compound & symmetry & case & functional & remark & result \\
\hline
Li2Te & - & (111)-cut slab, about 11 Å thick, with indium in place of the outermost lithium & GGA-PBE & - & VBM depth below vacuum 4.4 eV \\
Cs4CdAsP (11-20) & R3m & film thickness 12.4 Å & r²SCAN & - & γ_surf 0.2 J/m² \\
MoSn2S6 & C2/m & nanosheet, thickness 1 layer & rev-vdW-DF2 & - & computed band gap Eg 0.0 eV \\
AlGa3SbAs3 & R3m & - & GFN1-xTB (tight binding) & - & polycrystalline longitudinal elastic wave velocity vl 4.265 km s⁻¹; transverse acoustic velocity vT in polycrystalline form 2.184 km s⁻¹; Debye temperature (elastic) 250.5 K \\
Cu6AlSn & Pmm2 & neutral point defect V_Cu (site 2 of 4), 32-atom supercell, elemental reference states & GGA-PBE & doubtful: it includes the strain energy of another functional's geometry & formation energy E_f 0.6 eV \\
HfNbC2 (0 1 0) & Pmmn & film thickness 4.6 Å & GGA-PBE & - & γ_surf 1.8 J/m² \\
hexagonal Li3Sb (0001) & P6_3/mmc & film thickness 12.5 Å & MACE-MPA-0+D3(BJ) (machine-learned potential) & - & γ_surf 0.7 J/m² \\
Li2ScInO4 (1 0 0) & I-4m2 & film thickness 6.4 Å & GGA-PBEsol & - & γ_surf 0.9 J/m² \\